| compound | symmetry | system | functional | remark | result |
|---|---|---|---|---|---|
| LiRhSi2O6 | R3 | - | SOGGA | - | calculated smallest direct gap 2.404 eV |
| Ti2Pd4Ni2B | I4/mmm | - | HSE06 | doubtful | formation energy -0.5 eV per atom |
| In5GeS4 | I4/m | - | PBEsol | - | volume 22 Å³ per atom |
| MgAl3 | I4/mmm | with the lattice vectors of VAl3 | PBEsol | - | density of states within about 0.2 eV of the Fermi level 0.343 states/eV per atom; mean Fermi velocity 12.72 10⁵ m/s; shear modulus (Hill average) 66.03 GPa; Young's modulus (Hill average) 172.1 GPa; elastic constant C11 221.4 GPa; elastic constant C12 146.9 GPa |